Simulation summary

Q: What does PBE0-D3(BJ)//ωB97X-D3(BJ) give for the gas-phase dissociative ionization e⁻ + SiH2(nPr) → SiH(nPr)⁺ + H + 2 e⁻ (remark: not checked against measurements)?
A: The thermodynamic threshold energy at 0 K is 10.57 eV.